Compound; Space group; Functional; Result
Zn2SnO4; I-42m; vdW-DF; atomic volume 15.1 Å³/atom
InMn2AgTe4; No. 121; HISS; calculated energy gap 2.43 eV
MgCu2SiS4; No. 121; DFT-PBEsol; directionally averaged long-wavelength refractive index 2.617
CuBa2LiO4; No. 123; DFT-r2SCAN; frequency of the highest optical mode at Γ in the computed cell 546.1 cm^-1